DFT results

| Formula | Symmetry | Functional | Result |
|---|---|---|---|
| monoclinic NiY<sub>2</sub>Ge | P2<sub>1</sub>/m | r2SCAN, with independent particles | k<sub>film</sub>(193 nm) 2.02; refractive index n of the film at 193 nm 1.50; thickness for OD 3 at 193 nm 54 nm |
| orthorhombic Al<sub>4</sub>Au<sub>3</sub>Th<sub>2</sub>Si<sub>2</sub> | Cmmm | r2SCAN, with independent particles | k<sub>film</sub>(193 nm) 2.10; refractive index n of the film at 193 nm 1.33; thickness for OD 3 at 193 nm 53 nm |
| tetragonal InMg<sub>2</sub>Ge<sub>2</sub> | P4/mbm | r2SCAN, with independent particles | k<sub>film</sub>(193 nm) 2.17; refractive index n of the film at 193 nm 0.48 |
| tetragonal Al<sub>5</sub>CuPdSr | P4mm | r2SCAN, with independent particles | k<sub>film</sub>(193 nm) 1.68; refractive index n of the film at 193 nm 0.87; thickness for OD 3 at 193 nm 68 nm |
| tetragonal Bi<sub>2</sub>Sn<sub>2</sub>Hg | I4/mmm | r2SCAN+rVV10, with independent particles | k<sub>film</sub>(193 nm) 1.90; refractive index n of the film at 193 nm 0.44 |
| orthorhombic Bi<sub>2</sub>RhSr | Cmcm | r2SCAN+rVV10, with independent particles | k<sub>film</sub>(193 nm) 2.04; refractive index n of the film at 193 nm 1.27; thickness for OD 3 at 193 nm 54 nm |
| orthorhombic Ag<sub>2</sub>AsSe<sub>3</sub> | Imm2 | r2SCAN+rVV10, with independent particles | k<sub>film</sub>(193 nm) 1.61; refractive index n of the film at 193 nm 2.13; thickness for OD 3 at 193 nm 65 nm |
| rhombohedral OsHo<sub>6</sub>O<sub>12</sub> | R-3 | r2SCAN with the gap of HSE06, with independent particles | k<sub>film</sub>(193 nm) 0.13; refractive index n of the film at 193 nm 2.16 |